Within r2SCAN, substitutional Be on the Cu site at the (111) intrinsic stacking fault in Cu (space group Fm-3m) (remark: this method missed its lab check) is found to have a change in the fault energy per 1% of sites (estimated for a dilute random solution) of -2.3 mJ/m².
Substitutional Hf on the Pt site at the (111) intrinsic stacking fault in Pt (space group Fm-3m) was studied in r2SCAN (remark: this method missed its lab check), where its change in the fault energy per 1% of sites (estimated for a dilute random solution) equals -10.7 mJ/m².